DFT results

Q: What does rev-vdW-DF2 give for Hf2TiS6 (P-3m1)?
A: The computed widest gap near the Fermi level is 0.334 eV and the computed gap between filled and empty levels is 0.334 eV.

Task: estimate the PBEsol result for the (110) Ru2FePb surface (Fm-3m) (11.0 Å thick).
Answer: surface energy 1.66 J/m2

Task: estimate the PBEsol result for Ti4MoN5 (C2/m).
Answer: density of states within about 0.2 eV of the Fermi level 0.376 states/eV per atom, shear modulus (Hill average) 176.4 GPa and Young's modulus (Hill average) 444.7 GPa

Task: estimate the LDA result for Mg substituting for Ga in zinc-blende GaP (F-43m) (1 in 16).
Answer: computed widest gap near the Fermi level 1.478 eV and computed gap between filled and empty levels 0.000 eV
In experiments on undoped GaP (zincblende, F-43m), the band gap is 2.25 eV (300 K).

Q: What does PBE give for MgS (F-43m)?
A: The highest zone-centre vibration of the computed cell is 335.8 cm⁻¹.

Task: estimate the rSCAN result for the (11-20) NaYS2 surface (R-3m) (9.8 Å thick) (remark: doubtful: it includes the strain energy of another functional's geometry).
Answer: surface energy 0.97 J/m2

Q: What does MACE-MPA-0 (machine-learned potential) give for a (001)-oriented surface of ferrite (Fe) (21.2 Å thick)?
A: The surface energy is 2.50 J/m2.
Experimentally, Fe (Im-3m) has a mean surface energy of 2.1 J/m² (generally measured just below the melting point).

Task: estimate the HSE06@PBE result for the (110) zinc-blende AlSb surface (8.8 Å thick).
Answer: ionization potential 5.19 eV
When it is measured, the ionisation energy is 5.22 eV (single crystal, (110) face, 2e+17 carriers per cm³, 300 K, p-type, photoemission threshold).

Task: estimate the r2SCAN result for the (100) perovskite CaRuO3 surface (8.3 Å thick).
Answer: density of states within about 0.2 eV of the Fermi level 0.201 states/eV per atom, spin polarisation near the Fermi level -99.41 % and largest spin moment on one atom 1.052 μB

Task: estimate the LDA result for a Sb-for-Mn substitution in Sc2MnSe4 (I41/amd) (1 in every 4 substituted) (remark: doubtful: it includes the strain energy of another functional's geometry).
Answer: substitution energy 1.11 eV

Q: What does r2SCAN give for the (11-20) SnGe surface (R-3m) (8.6 Å thick hydrogen-passivated film)?
A: The electron affinity is 3.88 eV.

Task: estimate the PBEsol result for AlInSb2 (P-4m2).
Answer: computed band gap 0.48 eV

Task: estimate the LAK result for the (11-20) MgCd4Se3Te2 surface (R3m) (8.8 Å thick).
Answer: computed band gap 2.10 eV

Task: estimate the PBE result for In3GaSb4 (P-43m).
Answer: lattice constant a 6.533 Å

Q: What does MS2 give for TiSSe (P3m1) (remark: doubtful: it includes the strain energy of another functional's geometry)?
A: The formation energy is -1.30 eV/atom.

Task: estimate the r2SCAN result for the (110) B1 KCl surface (15.8 Å thick).
Answer: surface energy 0.30 J/m2
When KCl (Fm-3m) is measured, the surface energy is 0.11 J/m² (298 K).